Simulation summary

an antiparallel bilayer of SnS2 on GaS sliding from AbbA BaC to AbbA CbA stacking, sites lettered from the bottom, anions in capitals, strained to a common lattice
functional: DFT (LDA)
remark: not checked against measurements; the LDA lacks long-range dispersion
interlayer binding energy (in AbbA CbA stacking): 9.52 meV/Å²

antiparallel bilayer PtSe$_{2}$ sliding from AbC AcB to AbC BaC stacking, at +2% biaxial strain, sites lettered from the bottom, anions in capitals
functional: DFT (LDA)
remark: not checked against measurements; the LDA lacks long-range dispersion
interlayer binding energy: 18.44 meV/Å^2

parallel bilayer of PtS2 on H-MoTe2 sliding from AbA BcA to AbA CaB stacking, sites lettered from the bottom, anions in capitals, strained to a common lattice
functional: optB86b-vdW
remark: not checked against measurements; sensitive to the choice of valence shells
interlayer binding energy (in AbA BcA stacking): 25.67 meV/Å²
sliding barrier (out of AbA BcA stacking): 37.42 meV per unit cell
sliding barrier per area (out of AbA BcA stacking): 3.465 meV/Å²
sliding energy barrier from AbA CaB stacking: 15.00 meV per unit cell
peak interlayer shear stress (out of AbA BcA stacking): 793 MPa

parallel H-MoTe$_{2}$ homobilayer along the lateral displacement pathway from AbA BcB to AbA CaC, at -1% biaxial strain, sites lettered from the bottom, anions in capitals
functional: DFT (LDA)
remark: not checked against measurements; the LDA lacks long-range dispersion
interlayer binding energy: 13.45 meV/Å^2